Compound & Space group & System & Theory & Remark & Result \\
\hline
In$_2$ZrBr$_6$ & Fm$\bar{3}$m & - & rev-vdW-DF2 & the crystal is unstable & reaction energy for loss of bromine as a solid 1.49 eV per Br atom \\
ThSeBr$_2$ & C2/m & - & rev-vdW-DF2 & the crystal is unstable & reaction energy for loss of bromine as a solid 1.38 eV per Br atom \\
RbTl$_4$Br$_5$ & Cmcm & - & rev-vdW-DF2 & the crystal is unstable & reaction energy for loss of bromine as a solid 1.68 eV per Br atom \\
KC8Br & Cmmm & species: Br & r²SCAN+rVV10 & - & reaction energy for loss of bromine as a solid 3.55 eV per Br atom; relative mass loss Δm/m$_0$ for the first Br removal step 37.1 % \\
NH$_4$Br$_3$ & Pnma & species: Br N2 & r²SCAN+D4 & - & reaction energy for loss of bromine as a solid 0.09 eV per Br atom; relative mass loss Δm/m$_0$ for the first Br removal step 62.0 %; energy cost of N$_2$ loss 3.31 eV per molecule; relative mass loss Δm/m$_0$ for the first N$_2$ release step 3.6 % \\
PdSe$_2$Br$_6$ & P$\bar{1}$ & - & optB86b-vdW & the crystal is unstable & reaction energy for loss of bromine as a solid 0.00 eV per Br atom \\
La$_3$TeS$_2$Br$_3$ & P2$_1$/m & - & r²SCAN+D4 & the crystal is unstable & reaction energy for loss of bromine as a solid 2.33 eV per Br atom \\